Calculated properties

With AM05, we obtain for YBiSe (space group P4/nmm, No. 129) (remark: doubtful: it includes the strain energy of another functional's geometry) a formation energy of -1.3 eV per atom.

With HSEsol, we obtain for Zr substituting for Pd in PdSe2 (space group Pa-3) (1 in 8) a density of states within about 0.4 eV of the Fermi level of 0.470 states/eV per atom.

With HSE06, we obtain for a neutral W vacancy in WPt3 (space group Pmmn) (32-atom cell) a density of states within about 0.4 eV of the Fermi level of 0.458 states/eV per atom.

Calculations on neutral Va(Cs) in Cs2SrMgBi2 (space group P-4m2, No. 115) (24-atom simulation cell) with HSE06 (remark: doubtful: the k-mesh, or the interpolation on it, may be too coarse) yield a calculated widest gap near the Fermi level of 0.806 eV and a calculated gap between filled and empty levels of 0.060 eV.

Calculations on P(Se) (site 1 of 4) in HfPt4S2Se8 (space group P-3m1, No. 164) (12.5% P doping) with rVV10 yield a density of states within about 0.4 eV of the Fermi level of 0.299 states/eV per atom.

With r2SCAN, we obtain for neutral Cu(Al) in TiIrCuAl (space group F-43m, No. 216) (32-atom host supercell, chemical potentials taken from the elemental phases) a formation energy of 1.6 eV.

With SevenNet-l3i5 (machine-learned potential), we obtain for Ta(Hf) (4-fold site) in Hf2Ti6C5 (space group Cm, No. 8) (1 out of 4) a substitution energy of 0.2 eV.

Calculations on WIr2Al (space group P4/mmm, No. 123) with PBEsol yield an elastic constant C33 of 440.5 GPa, an elastic constant C44 of 204.5 GPa, a Poisson's ratio (Hill average) of 0.249, a longitudinal speed of sound in a polycrystal of 5.534 km/s, a transverse speed of sound in a polycrystal of 3.198 km/s and an elastic Debye temperature of 438.1 K.